First-principles data

Q: What does r2SCAN give for Sr5Ga2Bi (I4/mcm, tetragonal)?
A: The E_form is -0.61 eV/atom.

Task: estimate the MS0 result for MgIrGe (P-62m, hexagonal) (remark: doubtful: it includes the strain energy of another functional's geometry).
Answer: E_form -0.44 eV/atom

Q: What does PET-OMat-S (machine-learned potential) give for ordered Zr0.375Ti0.625Si (Pm, monoclinic)?
A: The E_form is -0.81 eV/atom.

Q: What does PET-OMat-S (machine-learned potential) give for MoNiGe (Pnma, orthorhombic)?
A: The E_form is -0.18 eV/atom.

Task: estimate the LDA result for In4AlGaAs2Sb4 (C222, orthorhombic) (remark: doubtful: it includes the strain energy of another functional's geometry).
Answer: E_form 0.00 eV/atom

Q: What does HSE06 give for V2NbGa2 (P4/mbm)?
A: The E_form is -0.25 eV/atom.

Task: estimate the r2SCAN result for V9Se8 (P1, triclinic) (remark: doubtful: it includes the strain energy of another functional's geometry).
Answer: E_form -0.75 eV/atom

Task: estimate the LDA result for V6IrAu (Pm-3) (remark: doubtful: it includes the strain energy of another functional's geometry).
Answer: E_form -0.28 eV/atom